Computed values

formula  space group  system  functional  remark  quadrupole coupling eQVzz/h of ⁴⁵Sc [MHz]
monoclinic hafnium(IV) oxide  #14  v_O–Sc_Hf complex, charge 0, spin 1/2, on the O site with 3 Hf at a mean 2.08 Å, about C1 symmetry, nucleus: Sc with 6 O at 2.05 to 2.23 Å, part of the defect, 4.1 Å from the atom with the most spin  DD-PBE0 on HSE06 geometries  not checked against measurements  -28.9